{"formula": "HgZnTe2", "sg": "Pna21", "xc": "HSE06", "computed E_g (direct) [eV]": 1.09, "bandgap calculated with spin–orbit coupling (SOC) [eV]": 0.78, "computed direct gap E_g,dir with spin-orbit coupling included [eV]": 0.78}
{"formula": "CeK3La2S6", "sg": "C2/m", "xc": "r2SCAN+rVV10", "saturation magnetisation μ_0M_s [T]": 0.034}